Simulation summary

| formula | system | functional | remark | result |
|---|---|---|---|---|
| O-deficient, Al-doped monoclinic Hf0.5Zr0.5O2 (P21/c), 12.5% of cation sites holding Al and 3.12% of O sites empty for charge neutrality | Hf14Zr14Al4O62 SQS supercell, one configuration, matched to the polar phase's (001) plane at +2% biaxial strain, own lowest-energy orientation | r2SCAN+rVV10 | - | volume per cation 34.00 Å^3; mean of the two in-plane normal stresses (positive in tension) 0.5 GPa |
| HfO2 (polar orthorhombic, No. 29) doped with Sc on 6.25% of cation sites and F on 3.12% of anion sites | stress-free, single Hf30Sc2O62F2 special quasirandom structure, collective polarization reversal through the nonpolar tetragonal intermediate | r2SCAN+rVV10 | - | average volume per cation in the transition-state structure 33.12 Å^3; computed Eg (at the transition state) 5.17 eV |
| ZrO2 with the monoclinic P21/c crystal structure | coherent with the (101) plane of the polar phase at +1% biaxial strain, in its own most stable orientation | r2SCAN+rVV10 | - | volume per cation 34.21 Å^3; mean of the two in-plane normal stresses (positive in tension) 0.9 GPa |
| Zr-substituted Al0.75Sc0.25N in the zinc blende structure, 18.8% of cation sites, charge-balanced by empty cation sites (6.25% of cation sites) | σ = 0, single SQS configuration, Al24Sc12Zr9N48 | r2SCAN+rVV10 | - | volume per cation 24.48 Å^3 |
| antipolar HfO2 (Pbca, No. 61) with 6.25% N occupancy of the anion positions and 3.12% of the O positions unoccupied to compensate | Hf32O58N4 cell at its equilibrium lattice parameters | r2SCAN+rVV10 | - | volume per cation 33.01 Å^3 |
| layered hexagonal (held flat) AlN with compensating vacancies on 2.08% of the cation sites and compensating vacancies on 2.08% of the N sites | Al47N47 cell at its equilibrium lattice parameters | r2SCAN+rVV10 | - | volume per cation 19.46 Å^3; axial ratio 1.253 |
| wurtzite Al0.67Sc0.33N with Be on 6.25% of the cation sites and compensating vacancies on 2.08% of the N sites | stress-free, one quasi-random Al29Sc16Be3N47 cell, uniform polarization reversal through the layered hexagonal structure | r2SCAN+rVV10 | - | average volume per cation in the transition-state structure 21.83 Å^3; c/a (TS) 1.295; computed Eg (at the transition state) 1.01 eV |
| polar orthorhombic Hf0.5Zr0.5O2 (space group Pca2₁) | uniform switching through the tetragonal structure, (001) film, ε_biax = 0%, one quasirandom Hf16Zr16O64 cell | r2SCAN+rVV10 | - | average volume per cation in the transition-state structure 33.58 Å^3; computed Eg (at the transition state) 4.93 eV |
| wurtzite GaN doped with 33.3% Sc on the cation sites | (0001) film, biaxial strain ε = 0%, one quasi-random cation arrangement in a Ga32Sc16N48 cell | r2SCAN+rVV10 | - | volume per cation 24.46 Å^3; axial ratio 1.573; mean dimensionless internal parameter, u 0.3864; mean of the two in-plane normal stresses (positive in tension) 0.0 GPa |
| wurtzite AlN doped with 6.25% B on the cation sites | σ = 0, single SQS configuration, Al45B3N48 | r2SCAN+rVV10 | - | volume per cation 20.12 Å^3; axial ratio 1.603; mean dimensionless internal parameter, u 0.3813 |
| tetragonal (P42/nmc) ZrO2 doped with Si on 6.25% of the cation sites, plus uncompensated vacancies on 3.12% of the O sites | σ = 0, single SQS configuration, Zr30Si2O62 | r2SCAN+rVV10 | - | volume per cation 33.13 Å^3 |
| wurtzite GaN doped with 8.33% La on the cation sites | (0001) film, 0% biaxial strain, Ga44La4N48 SQS cell, homogeneous polarization switching via the h-BN-like structure | r2SCAN+rVV10 | - | average volume per cation in the transition-state structure 24.40 Å^3; c/a (TS) 1.644; computed Eg (at the transition state) 1.96 eV |
| rocksalt-structured Ga0.75Sc0.25N with substitutional Gd at a cation fraction of 16.7% | σ = 0, single SQS configuration, Ga28Sc12Gd8N48 | r2SCAN+rVV10 | - | volume per cation 22.72 Å^3 |
| Mg-doped tetragonal (P42/nmc) Hf0.5Zr0.5O2 with Mg on 3.12% of cation sites and compensating vacancies on 1.56% of O sites | Zr16Hf15MgO63 SQS supercell, one configuration, matched to the polar phase's (111) plane at +3% biaxial strain, own lowest-energy orientation | r2SCAN+rVV10 | the tetragonal cell is distorted, and is tetragonal only on average | volume per cation 34.08 Å^3; mean of the two in-plane normal stresses (positive in tension) 4.3 GPa |
| wz-AlN:Mg,Hf with 16.7% Mg and 16.7% Hf as percentages of all cation sites | unstressed, one Al32Mg8Hf8N48 SQS, uniform polarity inversion across the flat-layer hexagonal state | r2SCAN+rVV10 | - | average volume per cation in the transition-state structure 21.77 Å^3; c/a (TS) 1.300; computed Eg (at the transition state) 1.58 eV |
| Hf0.5Zr0.5O2:Ti (Pca2₁, Ti on 25% of cation sites) | stress-free, one Hf12Zr12Ti8O64 SQS, homogeneous ferroelectric reversal, oxygen shifting across the cation planes via the Pbcm phase | r2SCAN+rVV10 | - | average volume per cation in the transition-state structure 31.58 Å^3; computed Eg (at the transition state) 3.13 eV |